We ran r2SCAN ΔSCF on r2SCAN+rVV10 geometries on a Zr atom (bonded to 4 N, and to O of the surface) of intact adsorbed Zr(NEtMe)4 on amorphous Al2O3 surface with OH at an areal density of 7.2 nm⁻² (coverage 0.45 per nm²) (remark: not checked against measurements; one small patch, and a learned potential made the glass; the surface is metastable, as it has a lower form; at best metastable, as a reacted form is lower; a bond of the surface opens; less sure for a transition metal in a compound) and found that its core-level Zr 3d5/2 binding-energy shift (relative to Zr bonded to 4 N in gaseous Zr(NEtMe)4) is 0.79 eV, its initial-state part of the Zr 3d5/2 shift (relative to Zr bonded to 4 N in gaseous Zr(NEtMe)4) is 1.44 eV and its final-state (screening) part of the Zr 3d5/2 shift (relative to Zr bonded to 4 N in gaseous Zr(NEtMe)4) is -0.65 eV.
We ran r2SCAN ΔSCF on r2SCAN+rVV10 geometries on a Zr atom (bonded to 4 N, and to 2 O of the surface) of intact adsorbed Zr(NMe2)4 on hydroxylated monoclinic ZrO2 (-111) facet with 4.5 μ-OH groups per nm² (coverage 0.75 per nm²) (remark: not checked against measurements; a bond of the surface opens; less sure for a transition metal in a compound) and found that its core-level Zr 3d5/2 binding-energy shift (relative to Zr bonded to 4 N in gaseous Zr(NMe2)4) is 0.35 eV, its initial-state part of the Zr 3d5/2 shift (relative to Zr bonded to 4 N in gaseous Zr(NMe2)4) is 1.39 eV and its final-state (screening) part of the Zr 3d5/2 shift (relative to Zr bonded to 4 N in gaseous Zr(NMe2)4) is -1.04 eV.
When a Zr atom (in C7H12NOZr; bonded to O, N and 5 C, and to 2 O of the surface) of the adsorbed product of the step O-Zr(C5H5)(NMe2)2* + H2O → O-Zr(C5H5)(NMe2)(OH)* + HNMe2 (earlier: ZrCp(NMe2)3 binds at O-H and loses NMe2 as HNMe2) on amorphous InGaZnO4 surface with OH at an areal density of 6.9 nm⁻² (coverage 0.86 per nm²) is calculated with r2SCAN ΔSCF on r2SCAN+rVV10 geometries (remark: not checked against measurements; one small patch, and a learned potential made the glass; the surface is metastable, as it has a lower form; the product may have lower forms; less sure for a transition metal in a compound), the core-level Zr 3d5/2 binding-energy shift (relative to Zr bonded to 3 N and 5 C in gaseous ZrCp(NMe2)3) is 0.52 eV, the initial-state part of the Zr 3d5/2 shift (relative to Zr bonded to 3 N and 5 C in gaseous ZrCp(NMe2)3) is 1.17 eV and the final-state (screening) part of the Zr 3d5/2 shift (relative to Zr bonded to 3 N and 5 C in gaseous ZrCp(NMe2)3) is -0.65 eV.
When a Zr atom (in C6H18N3Zr; bonded to 3 N, and to 2 O of the surface) of the adsorbed product of the step O-H* + Zr(NMe2)4 → O-Zr(NMe2)3* + HNMe2 on amorphous Ta2O5 with 4.7 OH per nm² (coverage 0.79 per nm²) is calculated with PBEsol ΔSCF on r2SCAN+rVV10 geometries (remark: not checked against measurements; one small patch, and a learned potential made the glass; the surface is metastable, as it has a lower form; the product may have lower forms; less sure for a transition metal in a compound), the core-level Zr 3d5/2 binding-energy shift (relative to Zr bonded to 4 N in gaseous Zr(NMe2)4) is 0.08 eV.
We ran PBEsol ΔSCF on r2SCAN+rVV10 geometries on a Zr atom (in Cl2Zr; bonded to 2 Cl, and to 2 O of the surface) of the adsorbed product of the step O-H* + O-ZrCl3* → (O)2ZrCl2* + HCl (earlier: ZrCl4 binds at O-H and loses Cl as HCl) on α-cristobalite SiO2(101) slab with single (Q3) silanols at a coverage of 4.9 nm⁻² (coverage 0.61 per nm²) (remark: not checked against measurements; the product may have lower forms; less sure for a transition metal in a compound) and found that its core-level Zr 3d5/2 binding-energy shift (relative to Zr bonded to 4 Cl in gaseous ZrCl4) is -0.84 eV.